Calculated properties

With r2SCAN+U, we obtain for orthorhombic K2CrOF5 (space group Cmcm, orthorhombic) (remark: the magnetic order is undecided) a magnetic moment of 0.0 μB/atom.
With r²SCAN, we obtain for tetragonal CaCo4B4 (space group P4_2/n, tetragonal) a magnetic moment of 0.1 μB/atom.
Calculations on orthorhombic Rb2Cr3Te2S2 (space group Fmm2, orthorhombic) with r2SCAN+rVV10 (remark: the magnetic order is undecided) yield a magnetic moment of 0.0 μB/atom.
With r²SCAN, we obtain for TlMnSe2 (space group P-3m1) a magnetic moment of 1.0 μB/atom.
Calculations on perovskite CaNiH3 with r²SCAN yield a magnetic moment of 0.0 μB/atom.
Calculations on monoclinic BaSrI4 (space group P2_1/m, monoclinic) with r2SCAN+rVV10 yield a magnetic moment of 0.0 μB/atom.
With r2SCAN+U+rVV10, we obtain for orthorhombic WIBr2 (space group Cmcm, orthorhombic) a magnetic moment of 0.0 μB/atom.
Calculations on rhombohedral Mn3Cl2 (space group R-3m, rhombohedral) with r2SCAN+rVV10 yield a magnetic moment of 1.0 μB/atom.
With r²SCAN, we obtain for monoclinic Cu3Mn2In3Te8 (space group C2, monoclinic) a magnetic moment of 0.0 μB/atom.
With r2SCAN+rVV10, we obtain for monoclinic Na2CrBr4 (space group C2/m, monoclinic) a magnetic moment of 0.0 μB/atom.
Calculations on orthorhombic Mn2FeAuTe4 (space group P222_1, orthorhombic) with r²SCAN yield a magnetic moment of 0.0 μB/atom.
With r2SCAN+U+rVV10, we obtain for tetragonal CrHfF6 (space group I4/mmm, tetragonal) a magnetic moment of 0.0 μB/atom.